gaseous TaS⁺, triplet, cation of: tantalum monosulfide by ωB97X-D3(BJ) (remark: a ground state's spin is unsure) -> d(Ta–S) 2.068 Å